At the r2SCAN+rVV10 level, enargite-type copper thiophosphate (anion: S) shows an energy of hydrolysis to H2S of -0.24 eV per H₂O.

At the r2SCAN+rVV10 level, Bi3SbS6 (Pm, #6) (anion: S) shows an energy of hydrolysis to H2S of 0.32 eV per H₂O.